Simulation summary

When SiMe3(NMe2) adsorbed on β-Si3N4(0001) with 6.0 Si-H and 6.0 NH per nm² (associative (non-dissociative) adsorption at 0.67 nm⁻²) is calculated with r²SCAN+rVV10, the min. nonbonded d(H···H), adsorbate-surface is 2.11 Å and the largest adsorption-induced change in Si-N bond length is 0.018 Å.
We ran r²SCAN+rVV10 on MeOH adsorbed on Ge(111), with one H on each top Ge atom (coverage 0.80 per nm², intact) and found that its min. nonbonded d(H···H), adsorbate-surface is 2.02 Å, its largest adsorption-induced change in O-H bond length is 0.003 Å, its largest adsorption-induced change in C-H bond length is 0.002 Å and its largest adsorption-induced change in C-O bond length is 0.001 Å.